Computed values

Within LAK on r²SCAN geometries, an O atom (bonded to 2 In and 2 Ga; 3.54 Å from the defect) at interstitial H (charge -1; as a hydroxyl; nearest metals Ga at 2.3 Å, Ga at 2.5 Å, In at 2.5 Å, Ga at 2.9 Å and In at 3.0 Å) in a-InGaO (In:Ga = 1:2) (remark: such values missed their lab check; a learned potential made the glass; metals trap two of the electrons, and in HSE06 such forms are almost never as stable as charge +1; includes a lasting rearrangement of the glass) is found to have a quadrupole coupling C_Q of ¹⁷O of -1.90 MHz.